Experiment gives AlAs (F-43m) a shear modulus of 44 GPa, a Young's modulus of 116 GPa, a C11 of 119.9 GPa (zincblende), a C12 of 57.2 GPa (zinc blende, 300 K) and a C44 of 59.5 GPa (zinc blende, 300 K). Within PBEsol, zinc-blende aluminum arsenide is found to have a G_H of 39.37 GPa, a Young's modulus (Voigt–Reuss–Hill average) of 99.97 GPa, a second-order elastic constant C11 of 107.7 GPa, a second-order elastic constant C12 of 54.55 GPa, a second-order elastic constant C44 of 51.25 GPa and a highest Γ-point phonon frequency of the simulation cell of 382.4 cm^-1.
Within PET-OMAD-S (machine-learned potential), AlB2-type yttrium diboride is found to have a G_H of 139.6 GPa, a Young's modulus (Voigt–Reuss–Hill average) of 321.5 GPa, a second-order elastic constant C11 of 329.1 GPa, a second-order elastic constant C12 of 50.48 GPa, a second-order elastic constant C13 of 78.29 GPa and a second-order elastic constant C33 of 312.6 GPa.